rev-vdW-DF2 gives interstitial O in the subsurface of Al/Ni-terminated NiAl(110) (areal oxygen concentration 1.4 nm⁻², lowest-energy configuration with the atom in the first 2.15 Å below the surface) (remark: this method missed its lab check on pure metals) an energy change on absorbing O from H2O(g) and releasing H2(g) (negative if energetically favourable) of 1.26 eV and an E − E(O on surface) of 2.10 eV.
r²SCAN+rVV10 gives the reaction Si-H* + RuO4 → Si-(RuO4·H)* on (0001) face of 4H-SiC with a single hydrogen atom on every outermost silicon (lateral cell area: 0.98 nm²) (remark: on the hexagonally stacked one of this polytype's two terraces) a Bader charge on the reacting Si atom in the transition state of 2.75 e and a Bader charge on the reacting H atom in the transition state of -0.33 e.
transition-state theory on r²SCAN+rVV10 predicts that tricarbonyl(trimethylenemethane)ruthenium adsorbed on a full inhibitor layer of bis(dimethylamino)dimethylsilane (bound by SiMe2(NMe2)2 + H* → SiC4H12N* + C2H7N; 0.7 per nm²) on methyl-functionalized amorphous SiO2 (model of SiOCH) with 2.8 Si-CH3/nm² and 1.4 OH/nm² (surface cell area 1.45 nm², p = 10 Pa) (remark: not checked against measurements; one patch of a glass that a learned potential made; the slab may have a lower form; with estimated vibrations) has a log10 of the equilibrium site occupancy (fraction of sites) by the intact molecule at 250 °C, neglecting reactions of -8.8.
r²SCAN+rVV10 gives Sc-doped tetragonal (P42/nmc) ZrO2 with Sc on 6.25% of cation sites and compensating vacancies on 1.56% of O sites (+3% biaxial strain relative to the polar phase's (111) plane, lowest-energy orientation for this phase, one Zr30Sc2O63 SQS cell) (remark: not checked against measurements; the tetragonal cell is distorted, and is tetragonal only on average) a mean high-frequency relative permittivity of 4.96.
r²SCAN+rVV10 predicts that the reaction CH3* + H* → CH4(g) (recombinative desorption) at the two atoms of the upper terrace's last dimer (Si-CH3 and Ge-H) on otherwise H-covered Si(001)-2×1 with rebonded SB steps (4.73 nm² cell) has a zero-point correction to the activation barrier of -0.08 eV and a ZPE(separated products) − ZPE(initial state) of 0.01 eV.
ωB97X-D3(BJ) predicts that the product complex of the gas-phase reaction Ti(N(CH3)2)4 + C6H5OH → Ti(OC6H5)(N(CH3)2)3 + HN(CH3)2 (singlet; second reactant: a molecular model of a phenolic hydroxyl; surface modeled: an oxidised carbon mask, or a resist) has a separation of the hydrogen and nitrogen atoms between which the reaction forms a bond of 1.01 angstrom and a Mayer bond order (MBO) of the H–N bond created during the reaction of 0.94.
ωB97M-V//ωB97X-D3(BJ) predicts that gaseous Mo(EtCp)(CO)2 (name: dicarbonyl(ethylcyclopentadienyl)molybdenum) has a Mo 4d weight in the excess-electron MO of the relaxed anion of 65 %, a C 2p weight in the excess-electron MO of the relaxed anion of 22 %, an O 2p weight in the excess-electron MO of the relaxed anion of 9 % and an rms radius of the anion orbital holding the extra electron after geometry relaxation of 1.9 angstrom.
DFT-r2SCAN predicts that a Zn atom (bonded to 3 O; to 4 O without the defect; 2.39 Å from the defect) at an O vacancy holding one H (charge -1; as H on metal; the missing O was bonded to 2 Ga and 1 Zn; nearest metals Ga at 1.8 Å, Ga at 1.9 Å, Zn at 2.4 Å, Zn at 3.1 Å and Zn at 3.3 Å) in InGaZnO4 in a low-density amorphous state at 5.24 g/cm³ (remark: such values missed their lab check; a learned potential made the glass; metals trap two of the electrons, and in HSE06 such forms are almost never as stable as charge +1) has a ⁶⁷Zn C_Q of 54.7 MHz and an electric field gradient asymmetry parameter of 0.04.
PBEsol on HSE06 geometries gives a germanium–oxygen divacancy in rutile GeO2 (charge -1, spin 1/2, about Cs symmetry, nucleus: Ge with 6 O at 1.78 to 1.95 Å, 3.34 Å from the atom with the most spin, mean of 2 alike) (remark: the isotropic part lacks core polarization) an isotropic hyperfine coupling A_iso of the ⁷³Ge nucleus of 2.33 MHz and a uniaxial part (A∥ − A_iso)/2 of the Ge-73 hyperfine tensor of -0.04 MHz.
scalar-relativistic r²SCAN gives the Sn + W system (two neutral atoms in free space) (lowest-lying electronic state obtained) an ε_HOMO(R = 0.4 Å) of -4.61 eV, an ε_HOMO(R = 0.45 Å) of -4.89 eV, an ε_HOMO(R = 0.5 Å) of -4.95 eV, an ε_HOMO(R = 0.6 Å) of -5.85 eV, an ε_HOMO(R = 0.7 Å) of -5.42 eV and an ε_HOMO(R = 0.8 Å) of -5.18 eV.
DFT-r2SCAN gives an ordered alloy with Ge on 1 of 8 Ga sites in GaAs [F-43m] (neutral Ga7GeAs8 cell of symmetry F-43m, in tension along [111], other stresses relaxed) an interatomic distance of the most elongated Ga-As neighbor pair at 12.5% strain in tension of 2.746 angstrom, an interatomic distance of the most elongated Ga-As neighbor pair at 15% strain in tension of 2.840 angstrom, an interatomic distance of the most elongated Ga-As neighbor pair at 16.7% strain in tension of 2.932 angstrom, an interatomic distance of the most elongated Ga-As neighbor pair at 17.5% strain in tension of 2.975 angstrom, an interatomic distance of the most elongated Ga-As neighbor pair at 18.8% strain in tension of 3.040 angstrom and an interatomic distance of the most elongated Ga-As neighbor pair at 20% strain in tension of 3.152 angstrom.
PBEsol ΔSCF on r²SCAN+rVV10 geometries gives an O atom (bonded to H and C, and to Ir of the surface; donating an H bond to O) of intact adsorbed iPrOH on Ir(111), with a quarter layer of O in fcc hollows (2×2) (coverage 0.98 per nm²) (remark: not checked against measurements) a core-level O 1s binding-energy shift (relative to O bonded to H and C in gaseous iPrOH, after adding the adsorbate-free surface's work function) of -0.08 eV.
r²SCAN on HSE06 geometries gives substitutional carbon on the oxygen site paired with an oxygen vacancy defect in HfO2 [Pca21] (charge -1, spin 1/2, on the O site with 3 Hf at a mean 2.10 Å and the O site with 4 Hf at a mean 2.18 Å, about C1 symmetry, nucleus: O with 3 Hf at 2.03 to 2.15 Å, 3.24 Å from the atom with the most spin) (remark: this charge is never the stable one; the electron may be partly the host's own; in a test radical the isotropic part was over 25% off the all-electron value) an isotropic hyperfine interaction with the oxygen-17 nucleus of -17.4 MHz and an anisotropic ¹⁷O hyperfine coupling constant b (A∥ = a + 2b) of -3.85 MHz.
DFT (LDA) gives 2L BN (parallel stacking, Ab Bc → Ab Ca sliding) (at 8 GPa vertical pressure, sites listed from the bottom up, capitals for anions) (remark: not checked against measurements) a shear domain-wall energy per unit length in the FK model of 1.332 eV/nm, an energy per unit length of a tensile strain soliton (FK model) of 2.155 eV/nm and a width of a tensile domain wall in the Frenkel–Kontorova model of 5.89 nm.
r²SCAN+rVV10//rev-vdW-DF2 predicts that CH3C(CH2)CH3(ads) on Si-terminated WSi2(112), tetragonal phase (remark: the same calculation in rev-vdW-DF2 missed its lab check) has an energy of adsorption (negative = exothermic) of -1.43 eV and an energy of formation from CH4(g) and H2(g) of 2.28 eV.
DFT (LDA) gives wurtzite GaN doped with 33.3% In on the cation sites (fully relaxed, single Ga32In16N48 SQS) (remark: not checked against measurements) a unit-cell dimension a of 3.268 angstrom and a cell parameter c of 5.313 angstrom.
ωB97M-V//ωB97X-D3(BJ) gives gaseous TiF4(NCMe) (name: (acetonitrile)tetrafluorotitanium) (remark: not checked against measurements) a first vertical ionization energy of 13.26 eV, an adiabatic ionization energy (AIE) including structural rearrangement of the cation of 10.96 eV, a vertical electron affinity of 0.10 eV, an adiabatic electron affinity EA_ad (anion fragments into a weakly bound complex) of 1.75 eV and a vertical electron detachment energy of the weakly bound anionic fragment complex of 3.26 eV.
rev-vdW-DF2 predicts that the reaction Mo((CH3)3CN)2(N(CH3)2)(NH)* → Mo((CH3)3CN)2(N(CH3)2)* + NH* on Mo/N-terminated β-Mo2N(001) (remark: this method puts whole depositions too far uphill; the program warned about an electronic state) has a ΔEr (each adsorbed species calculated separately) of 0.01 eV.
r²SCAN+rVV10 gives single Zr atom on freestanding 1H-MoSe2 monolayer with an Se divacancy formed by removing the top and bottom Se atoms of one column (as adsorbed, periodic sheet model with 79 atoms) a HOMO energy relative to the vacuum level on the atom's side of -5.09 eV and an E_LUMO vs. vacuum level on the side with the atom of -4.03 eV.
r²SCAN+rVV10 gives the reaction [C4H9S]* + MoOCl4 → Cl* + [C4H9S]MoOCl3* at a full inhibitor layer of butanethiol (bound by BuSH → C4H9S* + ½ H2; 5.6 per nm²), less one molecule per cell, on TiN(100) (clean surface) (lateral cell area: 1.78 nm²) (remark: not checked against measurements; the reference layer relaxed to a lower form; the top may be a constrained point on the way into the layer) a saddle-point energy relative to the isolated reactants of -0.94 eV.
rev-vdW-DF2//r²SCAN+rVV10 predicts that initially unpassivated palladium (110) surface with chlorine adsorbed to an areal density of 2.3 atoms/nm² (lateral cell area of 0.86 nm²) (remark: its electronic state is in doubt; r2SCAN+rVV10 missed its lab check on level shifts; r2SCAN+rVV10's magnetism here may be an artefact) has a work function of 5.63 eV and a Φ(modified) − Φ(unmodified) of 0.59 eV.
r²SCAN+SOC + Boltzmann transport with a constant relaxation time predicts that ZrPdSi [Pnma] (r2SCAN structure, axes b < a < c) (remark: the same calculation in r2SCAN missed its lab check on Hall coefficients for a constant mean free path; its Fermi surface is small, so slight doping could change this greatly) has an ordinary Hall effect (OHE) coefficient in a weak a-axis magnetic field at 295 K (negative for electrons) of -202 ×10⁻¹⁰ m³/C, a low-field ordinary Hall constant at 295 K for a field applied along the b direction (positive if hole-like) of 72.0 ×10⁻¹⁰ m³/C, a low-field ordinary Hall coefficient RH at 295 K for B ∥ c of 24.8 ×10⁻¹⁰ m³/C and an ordinary Hall effect (OHE) coefficient averaged over orientations at 295 K (weak field, negative for electrons) of -35.2 ×10⁻¹⁰ m³/C.
DFT-PBEsol predicts that the band of the symmetric Mo-F stretch of F bonded to Mo (mixed with the bend of OH bonded to two Al; one mode per cell) at the reacting site after the step O-H* + O-MoF5* → (O)2MoF4* + HF (earlier: MoF6 binds at O-H and loses F as HF) on hydroxyl-terminated α-Al2O3(0001) (15.3 μ-OH/nm²) (lateral cell size 1.4 nm²) (remark: not checked against measurements; the product may have lower forms; less sure, as it couples to atoms that were held) has an infrared intensity I⊥ (per cell, field perpendicular to the surface plane) of 41 km/mol.
r²SCAN+rVV10 gives Ga-doped tetragonal (P42/nmc) Hf0.5Zr0.5O2 with Ga on 6.25% of cation sites and compensating vacancies on 1.56% of O sites (0% biaxial strain relative to the polar phase's (111) plane, lowest-energy orientation for this phase, one Hf15Zr15Ga2O63 SQS cell) (remark: the tetragonal cell is distorted, and is tetragonal only on average) an effective coordination number of O of 3.1 and an average bond length lav of O of 2.118 angstrom.
LAK on r²SCAN geometries gives a Ga atom (bonded to 5 O at 1.83 to 2.20 Å) in amorphous In-Ga-Zn oxide (In:Ga:Zn = 2:1:2) (defect-free, quenched sample 2) (remark: such values missed their lab check; a learned potential made the glass) a ⁷¹Ga quadrupolar coupling constant C_Q of -31.3 MHz.
r²SCAN+rVV10 gives wurtzite ZnO with Mn on 8.33% of the cation sites (stress-free, one quasi-random Zn44Mn4O48 cell) a volume/cation of 23.64 Å^3, an axial ratio of 1.610, an average internal parameter u of 0.3797 and a total magnetization of the cell, spin only, initialized ferromagnetically of 20 μ_B.
DFT-r2SCAN predicts that oxygen vacancy with 2 incorporated fluorine atoms near the interface of monoclinic HfO2(001) on amorphous SiO2 (z = 0.2 Å into m-HfO2, with z = 0 at interface 1) (remark: one site in one model; shallow levels aren't counted; includes a wider rearrangement of the stack) has a stable charge q for EF at the VBM of monoclinic HfO2 of 0.00 e and a lowest-formation-energy charge state for EF at the conduction band edge of m-HfO2 of -2 e.
RPBE ΔSCF on r²SCAN+rVV10 geometries gives an O atom (bonded to 3 Mo of the surface) of reacted N2O (split into N2 (on Mo) and O (on Mo)) on uncovered (110) face of molybdenum (adsorption density 0.89 nm⁻²) (remark: other products may be lower) an O 1s BE (vs. EF, one-point calibration to experiment) of 530.29 eV.
optB86b-vdW on r²SCAN geometries predicts that vacancy-mediated migration of aluminum in HfN [Fm-3m] (substitutional on the Hf site, paired with a Hf vacancy, chemical potentials limited by the elemental phases or spontaneous vacancy formation, competing compounds neglected) (remark: the same calculation in r2SCAN missed its lab check; diffusion in real samples may be far faster) has an activation energy of diffusion with equilibrium vacancies, Hf-rich of 5.75 eV and an activation energy of diffusion with equilibrium vacancies, N-rich of 4.09 eV.
r²SCAN+rVV10//rev-vdW-DF2 predicts that Br atom transfer from adsorbed SiBr3N(CH3)2 to the Si-terminated (112) surface of tetragonal MoSi2, leaving SiBr2N(CH3)2* (remark: not checked against measurements) has a ΔEr (each adsorbed species calculated separately) of -1.64 eV.
r²SCAN on HSE06 geometries predicts that a strontium vacancy defect in tetragonal SrTiO3 [I4/mcm] (charge -1, spin 1/2, about C1 symmetry, nucleus: O with 2 Ti at 1.88 to 2.07 Å and 2 Sr at 2.65 to 2.71 Å, 2.74 Å from the atom with the most spin, mean of 2 alike) (remark: this charge is never the stable one; some of the distortion may be the host's own; in a test radical the isotropic part was over 25% off the all-electron value) has an isotropic hyperfine interaction with the oxygen-17 nucleus of -5.21 MHz and an anisotropic ¹⁷O hyperfine coupling constant b (A∥ = a + 2b) of -5.91 MHz.
ωB97M-V/C-PCM//B3LYP-D4 gives the aqueous cleavage of the Al-F bond of AlF2(H2O)3-F by F⁻ (3 added explicit waters, c(etchant) = 1 mol/L, via initial addition of the new group to the metal) (remark: this method missed its lab check; ωB97M-V's barriers on metals are below measured ones) a Gibbs energy of activation at 25 °C taken as the largest increase from the reactants or any preceding minimum of 46.5 kJ/mol and a log10 k (Eyring, per bond, k in s⁻¹, 25 °C, 1 M etchant) of 4.7.